zinc-blende GaAs, Nb at the Ga position (NbGa), charge state +1, 1 unpaired electron, free-carrier scattering neglected, defect concentration 1 × 10²⁰ cm⁻³ by HSE06 (partly with r2SCAN force constants) + T-matrix and Boltzmann transport (remark: the same calculation in r2SCAN missed its lab check on dopants that give free carriers; the defect's scattering is probably a little low; leaves out scattering by the defect's spin or reorientation; from a small supercell, whose images affect the defect strongly) → average phonon-defect scattering rate at 0.5 THz due to force-constant changes only 0.055 ns⁻¹, average phonon-defect scattering rate at 1 THz due to force-constant changes only 1.1 ns⁻¹, average phonon-defect scattering rate at 1.5 THz due to force-constant changes only 8.6 ns⁻¹, average phonon-defect scattering rate at 2 THz due to force-constant changes only 64 ns⁻¹, average phonon-defect scattering rate at 3 THz due to force-constant changes only 43 ns⁻¹, average phonon-defect scattering rate at 4 THz due to force-constant changes only 6.0 ns⁻¹
beta-Si3N4 (P63/m), interstitial C, charge -2, no free-carrier scattering, 1e20 defects/cm³ by PBEsol (partly with r2SCAN force constants) + T-matrix and Boltzmann transport (remark: the same calculation in r2SCAN missed its lab check on dopants that give free carriers; the defect's scattering is probably a little low; this method makes the pure crystal's conductivity far too high) → average phonon-defect scattering rate at 2 THz due to force-constant changes only 2.2 ns⁻¹, average phonon-defect scattering rate at 3 THz due to force-constant changes only 19 ns⁻¹, average phonon-defect scattering rate at 4 THz due to force-constant changes only 33 ns⁻¹, average phonon-defect scattering rate at 6 THz due to force-constant changes only 110 ns⁻¹, average phonon-defect scattering rate at 8 THz due to force-constant changes only 140 ns⁻¹, average phonon-defect scattering rate at 12 THz due to force-constant changes only 140 ns⁻¹
4H-SiC, Al interstitial (Alᵢ), 4H phase, 1 × 10^20 cm^-3 of defects with charge +1, ignoring phonon scattering by free carriers by PBEsol (partly with r2SCAN force constants) + T-matrix and Boltzmann transport (remark: the same calculation in r2SCAN missed its lab check on dopants that give free carriers; the defect's scattering is probably a little low; from a small supercell, whose images affect the defect strongly) → average phonon-defect scattering rate at 2 THz due to force-constant changes only 0.37 ns⁻¹, average phonon-defect scattering rate at 3 THz due to force-constant changes only 2.4 ns⁻¹, average phonon-defect scattering rate at 4 THz due to force-constant changes only 13 ns⁻¹, average phonon-defect scattering rate at 6 THz due to force-constant changes only 100 ns⁻¹, average phonon-defect scattering rate at 8 THz due to force-constant changes only 120 ns⁻¹, average phonon-defect scattering rate at 12 THz due to force-constant changes only 180 ns⁻¹
zinc-blende GeSi (F-43m), S on Ge's site, ordered model, neutral, 1e20 defects/cm³ by r2SCAN + T-matrix and Boltzmann transport (remark: this method missed its lab check; rough, as its electronic state depends on the k-points; the real, disordered material conducts heat much less well; rough, as a distortion around the defect is nearly unstable; sensitive to a small gap between the defect's levels) → average phonon-defect scattering rate at 0.5 THz due to force-constant changes only 1.9 ns⁻¹, average phonon-defect scattering rate at 1 THz due to force-constant changes only 140 ns⁻¹, average phonon-defect scattering rate at 1.5 THz due to force-constant changes only 310 ns⁻¹, average phonon-defect scattering rate at 2 THz due to force-constant changes only 110 ns⁻¹, average phonon-defect scattering rate at 3 THz due to force-constant changes only 95 ns⁻¹, average phonon-defect scattering rate at 4 THz due to force-constant changes only 89 ns⁻¹
β-Ga₂O₃, W at the Ga position (WGa), Ga(oct) site, q = +2, 1 unpaired electron, phonon scattering by free carriers omitted, 1×10^20 cm^-3 defects by PBEsol (partly with r2SCAN force constants) + T-matrix and Boltzmann transport (remark: the same calculation in r2SCAN missed its lab check on dopants that give free carriers; the defect's scattering is probably a little low; leaves out scattering by the defect's spin or reorientation) → average phonon-defect scattering rate at 1.5 THz due to force-constant changes only 1.8 ns⁻¹, average phonon-defect scattering rate at 2 THz due to force-constant changes only 12 ns⁻¹, average phonon-defect scattering rate at 3 THz due to force-constant changes only 77 ns⁻¹, average phonon-defect scattering rate at 4 THz due to force-constant changes only 62 ns⁻¹, average phonon-defect scattering rate at 6 THz due to force-constant changes only 72 ns⁻¹
wurtzite ZnO (P63mc), Ru on Zn's site, charge +2, no free-carrier scattering, 1e20 defects/cm³ by r2SCAN + T-matrix and Boltzmann transport (remark: this method missed its lab check on dopants that give free carriers; the defect's scattering is probably a little low; the longest shear waves are probably too slow) → average phonon-defect scattering rate at 0.5 THz due to force-constant changes only 0.13 ns⁻¹, average phonon-defect scattering rate at 1 THz due to force-constant changes only 3.7 ns⁻¹
cubic diamond (C), Ba substitutional (BaC), q = -2, defect density 1×10²⁰ cm⁻³, without phonon-carrier scattering by HSE06 (partly with r2SCAN force constants) + T-matrix and Boltzmann transport (remark: the same calculation in r2SCAN missed its lab check on dopants that give free carriers; from a small supercell, whose images affect the defect strongly) → average phonon-defect scattering rate at 4 THz due to force-constant changes only 1.2 ns⁻¹, average phonon-defect scattering rate at 6 THz due to force-constant changes only 7.6 ns⁻¹, average phonon-defect scattering rate at 8 THz due to force-constant changes only 36 ns⁻¹, average phonon-defect scattering rate at 12 THz due to force-constant changes only 370 ns⁻¹, average phonon-defect scattering rate at 16 THz due to force-constant changes only 180 ns⁻¹, average phonon-defect scattering rate at 24 THz due to force-constant changes only 160 ns⁻¹
AlSb (F-43m), Hf on Al's site, charge +1, no free-carrier scattering, 1e20 defects/cm³ by PBEsol (partly with r2SCAN force constants) + T-matrix and Boltzmann transport (remark: the same calculation in r2SCAN missed its lab check on dopants that give free carriers; the defect's scattering is probably a little low) → average phonon-defect scattering rate at 0.5 THz due to force-constant changes only 0.25 ns⁻¹, average phonon-defect scattering rate at 1 THz due to force-constant changes only 6.9 ns⁻¹, average phonon-defect scattering rate at 1.5 THz due to force-constant changes only 98 ns⁻¹, average phonon-defect scattering rate at 2 THz due to force-constant changes only 60 ns⁻¹, average phonon-defect scattering rate at 3 THz due to force-constant changes only 14 ns⁻¹
corundum (Al₂O₃), Sc at the Al position (ScAl), charge state -1, 1 unpaired electron, free-carrier scattering neglected, defect concentration 1 × 10²⁰ cm⁻³ by PBEsol (partly with r2SCAN force constants) + T-matrix and Boltzmann transport (remark: the same calculation in r2SCAN missed its lab check on dopants that give free carriers; the defect's scattering is probably a little low; leaves out scattering by the defect's spin or reorientation; sensitive to a small gap between the defect's levels) → average phonon-defect scattering rate at 2 THz due to force-constant changes only 0.33 ns⁻¹, average phonon-defect scattering rate at 3 THz due to force-constant changes only 1.6 ns⁻¹, average phonon-defect scattering rate at 4 THz due to force-constant changes only 5.3 ns⁻¹, average phonon-defect scattering rate at 6 THz due to force-constant changes only 59 ns⁻¹, average phonon-defect scattering rate at 8 THz due to force-constant changes only 95 ns⁻¹, average phonon-defect scattering rate at 12 THz due to force-constant changes only 120 ns⁻¹
rutile SnO2 (P42/mnm), Al on Sn's site, neutral, 1 unpaired electron, 1e20 defects/cm³ by r2SCAN + T-matrix and Boltzmann transport (remark: this method missed its lab check; leaves out scattering by the defect's spin or reorientation; sensitive to a small gap between the defect's levels) → average phonon-defect scattering rate at 1.5 THz due to force-constant changes only 2.4 ns⁻¹, average phonon-defect scattering rate at 2 THz due to force-constant changes only 7.6 ns⁻¹, average phonon-defect scattering rate at 3 THz due to force-constant changes only 92 ns⁻¹, average phonon-defect scattering rate at 4 THz due to force-constant changes only 92 ns⁻¹, average phonon-defect scattering rate at 6 THz due to force-constant changes only 110 ns⁻¹, average phonon-defect scattering rate at 8 THz due to force-constant changes only 150 ns⁻¹
zinc-blende BP (F-43m), interstitial C, neutral, 1e20 defects/cm³ by PBEsol (partly with r2SCAN force constants) + T-matrix and Boltzmann transport (remark: the same calculation in r2SCAN missed its lab check; from a small supercell, whose images affect the defect strongly; the force constants are rough) → average phonon-defect scattering rate at 1.5 THz due to force-constant changes only 1.5 ns⁻¹, average phonon-defect scattering rate at 2 THz due to force-constant changes only 6.4 ns⁻¹, average phonon-defect scattering rate at 3 THz due to force-constant changes only 110 ns⁻¹, average phonon-defect scattering rate at 4 THz due to force-constant changes only 270 ns⁻¹, average phonon-defect scattering rate at 6 THz due to force-constant changes only 150 ns⁻¹, average phonon-defect scattering rate at 8 THz due to force-constant changes only 100 ns⁻¹
zinc-blende GaSb (F-43m), interstitial Al, charge +1, no free-carrier scattering, 1e20 defects/cm³ by PBEsol (partly with r2SCAN force constants) + T-matrix and Boltzmann transport (remark: the same calculation in r2SCAN missed its lab check on dopants that give free carriers; the defect's scattering is probably a little low; from a small supercell, whose images affect the defect strongly; the host's gap nearly or wholly closes in this functional) → average phonon-defect scattering rate at 0.5 THz due to force-constant changes only 0.071 ns⁻¹, average phonon-defect scattering rate at 1 THz due to force-constant changes only 2.7 ns⁻¹, average phonon-defect scattering rate at 1.5 THz due to force-constant changes only 38 ns⁻¹, average phonon-defect scattering rate at 2 THz due to force-constant changes only 56 ns⁻¹, average phonon-defect scattering rate at 3 THz due to force-constant changes only 60 ns⁻¹